Compound & Space group & System & Functional & Remark & Result \\
\hline
Bi₄SeTe₅ & Imm2, orthorhombic & - & r2SCAN meta-GGA & - & formation energy -0.07 eV per atom \\
AlCuMg₃PtY₃ & P-6, hexagonal & - & BEEF-vdW & - & reflectance at 589 nm 66.45 %; refractive index at 589 nm 2.042; extinction coefficient at 589 nm 3.886; refractive index at 193 nm 0.810; extinction coefficient at 193 nm 1.850 \\
iridium nickel germanide (Ir₅NiGe₄) & Pm, monoclinic & constrained to the Co₅NiGe₄ lattice & r2SCAN meta-GGA & - & calculated band gap 0.00 eV \\
CaSiF6 & R-3 & - & r2SCAN meta-GGA & - & onset of strong absorption (10 per μm) 9.882 eV; reflectance at 589 nm 2.443 %; refractive index at 589 nm 1.371; extinction coefficient at 589 nm 0.000; refractive index at 193 nm 1.430; extinction coefficient at 193 nm 0.000 \\
HLi₂PS₄ & P1, triclinic & uniaxial strain ∥ [100]: -1% & PBEsol+D3 & - & calculated band gap 2.47 eV \\
BaIr & Pnma & - & r2SCAN meta-GGA & - & density of states within about 0.2 eV of the Fermi level 0.406 states/eV per atom; energy relative to the R-3m structure -7.65 meV/atom \\
As₅B₆Sb & Cm, monoclinic & constrained to the B₆P₅Sb lattice & mTASK & - & hole mass (harmonic mean over directions) 0.199 m_e \\
MnFe5In4 & P4/mmm & - & r2SCAN meta-GGA & doubtful: it includes the strain energy of another functional's geometry & formation energy 0.32 eV per atom \\
barium rhodium fluoride (BaRhF₆) & R-3m, rhombohedral & - & r2SCAN meta-GGA & - & density 5.104 g/cm³; mean distance to the nearest neighbour 2.027 Å; lattice constant a 7.455 Å; lattice constant c 7.183 Å; mean distance from the Rh site to its 6 nearest neighbours 1.920 Å \\
Co5Ge2Si3 & P2/m & - & r2SCAN+rVV10 & doubtful: it includes the strain energy of another functional's geometry & formation energy -0.18 eV per atom \\
CoNiPt2 & P-1 & - & PET-OMat-S (machine-learned potential) & - & volume 13.4 Å³ per atom \\
Au₅Co intermetallic & Cmmm, orthorhombic & - & DFT (PBEsol) & - & density of states within about 0.2 eV of the Fermi level 0.909 states/eV per atom; spin polarisation near the Fermi level -67.25 %; largest spin moment on one atom 1.752 μB \\